Simulation summary

Li₂NbAsO₆ (space group #146) by DFT (PBE) (remark: doubtful) -> mean electron mass 1.02 electron masses
Sc₂ZnSiO₆ (space group #14), applied [100]–[010] shear of +0.75% by DFT (PBEsol) -> mean electron mass 2.09 electron masses
HgZnS₂ (space group #186), applied [11̄00]–[0001] shear of +2.25% by DFT (PBEsol) -> mean electron mass 0.06 electron masses
alpha-tin(II) selenide, +2.4% biaxial strain parallel to (100) by rev-vdW-DF2 -> mean electron mass 0.20 electron masses
zinc(II) sulfide (space group #186), -0.8% biaxial strain parallel to (0001) by DFT (PBEsol) -> mean electron mass 0.17 electron masses [experiment: unstrained ZnS (hexagonal (C6v)): electron mass = 0.28 m_e (single crystal)]
PbSi2C3 (space group Imm2), +0.8% uniaxial strain along [010] by mBJ -> mean electron mass 0.34 electron masses
thallium lead iodide (space group #221) by DFT (LDA) -> mean electron mass 0.13 electron masses
Pb₃CdSSe₃ (space group #160) by DFT (PBE) -> mean electron mass 0.14 electron masses
BaAl₂HfO₆ (space group #123) by DFT (LDA) -> mean electron mass 0.50 electron masses
Rb₂NaSbCl₆ (space group #225) by optB88-vdW -> mean electron mass 0.56 electron masses
thallium tetrafluoroaluminate (space group #140), -0.75% biaxial strain parallel to (110) by DFT (PBEsol) -> mean electron mass 0.52 electron masses
Sr₂YInTe₅ (space group #36) by DFT (r2SCAN) -> mean electron mass 0.25 electron masses
Hf2Se3S, sheet, +1.6% uniaxial strain along a shortest lattice vector by DFT (PBE) -> mean electron mass 0.35 electron masses
AgTlSe (space group #62) by r2SCAN+SOC -> mean electron mass 0.26 electron masses
strontium zirconium oxide (space group #62), uniaxially strained by -3% along [010] by DFT (r2SCAN) -> mean electron mass 0.68 electron masses
Pb₃HfSn₂O₉ (space group #65) by mBJ -> mean electron mass 0.39 electron masses
GeSi₂C₃ (space group #186), using the TiSi₂C₃ cell parameters by DFT (PBEsol) -> mean electron mass 0.45 electron masses
Ga₃BAs₄ (space group #215) by PBE+D3 (remark: doubtful) -> mean electron mass 0.04 electron masses
Cs₂YAgF₆ (space group #225), +1.5% biaxial strain parallel to (110) by DFT (PBE) -> mean electron mass 0.57 electron masses
MgSnO2 (space group P4mm), at 6 GPa by r2SCAN+D3(BJ) -> mean electron mass 1.18 electron masses
lanthanum scandate (space group #156) by DFT (r2SCAN) -> mean electron mass 1.03 electron masses
SnSi₄C₅ (space group #82) by DFT (PBEsol) (remark: doubtful) -> mean electron mass 0.31 electron masses
AgCu₂Al₃O₆ (space group #12) by DFT (PBE) -> mean electron mass 0.63 electron masses
normal spinel magnesium orthotitanate by DFT (PBE) (remark: doubtful) -> mean electron mass 2.79 electron masses